T′-phase Eu2CuO4: calculated and measured properties

Debye temperature: calculated: r2SCAN 426 K | measured: 172 K (T', ceramic, for Eu, Eu site only, not whole lattice; sintered 1000 C, Mössbauer line area); 195 K (T', ceramic, for Eu, Eu site only, not whole lattice; sintered 1100 C, Mössbauer line area)